{"formula": "unsupported (010) nanosheet comprising 6 cationic layers of orthorhombic Pca21-HfO2", "case": "P ∥ c, 2 NH3(ads) per face, 26 Å² cell", "xc": "r2SCAN+rVV10", "remark": "not checked against measurements", "polar displacement ratio u_mid/u_bulk (mid-film component along u_bulk) [%]": 108, "in-plane polar displacement of cations relative to anions at the film centre (magnitude) [angstrom]": 0.312, "out-of-plane polar displacement of cations relative to anions at the film centre (magnitude) [angstrom]": 0.000}